Calculated properties

crystal; system; theory; remark; mean Bader charge of the Si bonded to it (before the kick) [e]
Si(111):H (one H per top Si atom) plus 6.9 nm⁻² of extra H; recoil ejection of H from the surface, kick along the outward normal to the H atom, which has 1 H-Si bond to the surface and is outermost, 1.15 nm² cell at 0 K; r2SCAN; Bader's method divides the host's own bonds unreliably; 1.91